Computed values

formula & space group & system & functional & WF [eV] \\
\hline
NbTaN₂ (112̄0) & No. 187 & thickness t = 5.9 Å & PBEsol & 4.0 \\
Cu₂Th (101̄1) & No. 191 & thickness t = 10.1 Å & r2SCAN & 3.1 \\
Ag₂LiGe (110) & No. 225 & thickness t = 9.1 Å & LDA & 4.5 \\
MoWTaSi₆ (100) & No. 42 & thickness t = 9.1 Å & PBEsol & 4.3 \\
PtPdSi2 & Pmc21 & (010) surface, 18.2 Å film & LDA & 4.9 \\
NbW (010) & No. 65 & thickness t = 13.7 Å & r2SCAN & 4.7 \\
SnCoMn (112̄0) & No. 194 & thickness t = 6.4 Å & PBEsol & 4.6 \\
Al₄ZnNi (100) & No. 97 & thickness t = 9.1 Å & LDA & 4.3 \\
3R-niobium disulfide & - & freestanding sheet, 4-layer slab & LDA & 6.3 \\
Ga₉Ta₂Zr (100) & No. 12 & thickness t = 20.7 Å & PBEsol & 4.3 \\
Ta₂HfGe₂Si₄ (001) & No. 21 & thickness t = 13.4 Å & WC & 4.5 \\
NbCoTe2 & P21/c & sheet, 1 layer & PBE+D3(BJ) & 4.3 \\